Calculated properties

- Y2Ni3IrSi4 [P-4m2]: r2SCAN meta-GGA bulk modulus 161 GPa
- barium lanthanum aluminum oxide (Ba6La2Al4O15) [#13]: HSE06 hybrid DFT calculated least direct gap 5.68 eV, calculated band gap with spin-orbit coupling 5.68 eV
- Ni-Pt-Al compound Ni12Pt3Al [#123]: r2SCAN meta-GGA sizes of spin moments (with spin-orbit coupling, Pt) 0.34 μB, net spin moment (with spin-orbit coupling) 9.33 μB per formula unit
- Zr-Cu-Al compound Zr2CuAl5 [#55]: r2SCAN meta-GGA colour CIELAB (L*) 77, colour CIELAB (a*) -2, colour CIELAB (b*) -1, colour CIELAB (C*) 2
- Pd(BF4)2 [#12]: r2SCAN+rVV10 calculated least direct gap 2.38 eV
- Sr-Ni-Sn compound SrNiSn3 [#107]: r2SCAN meta-GGA formation energy -0.44 eV per atom
- C10H12O14Y2 [#2]: r2SCAN+rVV10 mean Bader basin volume (Y) 12.1 Å³, mean Bader basin volume (H) 4.4 Å³, mean Bader basin volume (C) 6.4 Å³, mean Bader basin volume (O) 15.5 Å³
- lanthanum bismuth tin oxide (LaBiSnO6) [#163]: r2SCAN meta-GGA mean Bader basin volume (La) 19.6 Å³, mean Bader basin volume (Bi) 12.6 Å³, mean Bader basin volume (Sn) 10.0 Å³, mean Bader basin volume (O) 15.5 Å³
- silver magnesium fluoride (Ag6MgF12) [#148]: r2SCAN meta-GGA electrons per atom (filled shells, Ag 4d) 9.5, band centre from the Fermi level (filled shells, Ag 4d) -2.30 eV, electrons per atom (filled shells, F 2p) 5.7, band centre from the Fermi level (filled shells, F 2p) -3.94 eV
- Cu-Au-Zn compound CuAu3Zn8 [#69]: r2SCAN meta-GGA states at the Fermi level per eV per atom of its element (Cu 3d) 0.064, states at the Fermi level per eV per atom of its element (Au 5d) 0.052, states at the Fermi level per eV per atom of its element (Zn 3d) 0.006
- Sr2Hg(BO3)2 [C2/m]: r2SCAN meta-GGA hole mass (along b) 0.57 m_e, hole mass (at 11° from c) 2.6 m_e, hole mass (at 11° from the normal to the bc plane) 20 m_e
- silver plutonium oxide (AgPuO4) [#12]: r2SCAN+U plasma frequency 1.14 eV, rms Fermi velocity 2.22 ×10⁵ m/s, resistivity times mean free path 89.2 ×10⁻¹⁶ Ω m², lowest plasma frequency 0.65 eV, highest plasma frequency 1.61 eV, resistivity times mean free path along best axis 51.3 ×10⁻¹⁶ Ω m²